Li2Ca3N6 in Pmma | DFT (r2SCAN) | reflectance dip wavelength: 470 nm | reflectance at the dip: 30 %
TiNbNi14 in P4/mmm | DFT (r2SCAN) | magnetization: 0.36 T | spin polarisation at the Fermi level: -84 %
LiTlZnBr4 in P2_1/m | r2SCAN+rVV10 | EFG tensor eigenvalue Vzz for Li: -0.072 ×10²¹ V/m² | quadrupole asymmetry parameter for lithium: 0.39 | size of the Li NMR quadrupolar coupling CQ: 0.070 MHz | highest Li NQR frequency: 0.036 MHz | EFG tensor eigenvalue Vzz for Tl: -6.14 ×10²¹ V/m² | quadrupole asymmetry parameter for thallium: 0.05
Ag3Au2In2 in C2/m | DFT (r2SCAN) | single-crystal elastic constant C11: 126 GPa | single-crystal elastic constant C12: 94.7 GPa | single-crystal elastic constant C13: 81.8 GPa | single-crystal elastic constant C22: 112 GPa | single-crystal elastic constant C23: 88.3 GPa | single-crystal elastic constant C33: 94.6 GPa
LaRhSi in Pnma | DFT (r2SCAN) | heat of formation: -1.0 eV/atom
baddeleyite-type TiO2 in P21/c | r2SCAN shifted to the HSE06 gap | zero-frequency electronic refractive index: 2.46 | ion-clamped dielectric constant: 6.04 | refractive index at 589 nm: 2.56 | long-wavelength Δn: 0.119 | optical anisotropy Δn (589 nm): 0.142 | Abbe number: 20; vs observed: TiO2 (phase not stated): refractive index = 2.72 (powder, at 589 nm, pigment); TiO2 (rutile, P42/mnm): electronic permittivity = 7.37 (weighted mean over directions), size of the birefringence = 0.287 (at 589 nm)
CsCaInCl6 in P312 | r2SCAN + SOC | valence-band spin splitting Δv: 0.00 meV | spin-splitting energy ΔE (CB): 0.00 meV
NaPb2InCl8 in P2/m | r2SCAN+rVV10 | ΔE(VB1–VB2): 0.29 eV